At the DFT-PBE level, MgCdZn6O8 (Pm) shows a hole mass (harmonic mean over directions) of 0.550 m_e and an energy of mixing from MgZn3O4 and CdZn3O4 in the Pm structure of 4.651 meV/atom.
According to PBE+D3(BJ), PbSn3O8 (Cmmm) (remark: doubtful: the gap is so narrow that the bands may be inverted) has a hole mass (harmonic mean over directions) of 1.488 m_e.
According to DFT (LDA), Sn3SSe5 (P31m) has a hole mass (harmonic mean over directions) of 1.090 m_e.
According to SCAN, Li4ZnCdCl8 (F-43m) (remark: doubtful) has a hole mass (harmonic mean over directions) of 1.091 m_e.
At the DFT (r2SCAN) level, NaInTe2 (I4/mcm) shows a hole mass (harmonic mean over directions) of 0.517 m_e.
At the DFT (LDA) level, ordered MgSe0.75Te0.25 (Cm) (remark: doubtful) shows a hole mass (harmonic mean over directions) of 0.680 m_e.
According to PW91, CsKAgSbCl6 (F-43m) has a hole mass (harmonic mean over directions) of 0.419 m_e.
According to PBE+D3(BJ), ordered AlAs0.875P0.125 (P3m1) has a hole mass (harmonic mean over directions) of 0.304 m_e.